{"formula": "LaGaAsBi", "sg": "C2221", "case": "on the lattice of LaGaSbBi", "xc": "hybrid DFT (HSE06)", "remark": "doubtful", "density of states within about 0.2 eV of the Fermi level [states/eV per atom]": 0.032}